Computed values

Ga2SbAs (space group P-4m2, No. 115), neutral Ga vacancy (next to 2 As and 2 Sb), 24-atom cell, from the pure elements by LDA -> formation energy 2.37 eV
Y2GaAlO6 (space group R3) by HSE06@PBE -> calculated widest gap near the Fermi level 6.170 eV, calculated gap between filled and empty levels 6.170 eV
Ga2PAs (space group P-4m2, No. 115), neutral P vacancy, 32-atom cell, from the pure elements by revPBE (remark: doubtful: it includes the strain energy of another functional's geometry) -> formation energy 2.89 eV
β-tin Si (space group I41/amd), neutral N interstitial, 32-atom cell by PBEsol -> largest shift of a host atom 0.419 Å
AlB2-type titanium diboride (space group P6/mmm, No. 191), neutral Ti vacancy, 24-atom cell by LDA -> density of states within about 0.4 eV of the Fermi level 0.198 states/eV per atom
Hf2Si (dihafnium silicide) (space group I4/mcm, No. 140), (101) facet, 4.0 Å film by LDA -> mean distance to the nearest neighbour 2.676 Å, distance between the film's outermost nuclei 2.462 Å, shortest distance between two atoms 2.619 Å
TaGe2 (space group P6222), (0001) surface, 9.0 Å film by PBEsol -> surface energy 2.06 J/m²
W2SSe3 (space group C2/m) by LDA -> calculated smallest direct gap 1.239 eV
MnNiTi2O6 (space group R3, No. 146) by PBE -> largest spin moment on one atom 4.225 μB
MgZn2O3 (space group P6_3mc, No. 186), neutral Mg vacancy, 48-atom cell, from the pure elements by PBEsol -> formation energy 8.25 eV
HfZrO4 (HZO), (010) thin film, about 10 Å thick (on the ordered crystal's own axes), with Se for the outermost O by rSCAN -> electron affinity 4.63 eV
chalcopyrite CuGaSe2 (space group I-42d), (110) surface, 5.9 Å film by r²SCAN (remark: doubtful: it includes the strain energy of another functional's geometry) -> surface energy 0.41 J/m²
Ti2MoAl(110) (space group Fm-3m, No. 225), 8.9 Å film by PBEsol -> mean distance to the nearest neighbour 2.647 Å, distance between the film's outermost nuclei 6.668 Å, shortest distance between two atoms 2.551 Å
1T-hafnium disulphide (space group P-3m1, No. 164), 2D slab, 3 layers by PBE+D3(BJ) -> ionization potential 6.30 eV
Sn4Pb3GeSe8, 2D slab by PBE -> formation energy -0.40 eV per atom
WMoO6 (space group Pm, No. 6) by r²SCAN (remark: doubtful) -> mean electron effective mass 0.86 electron masses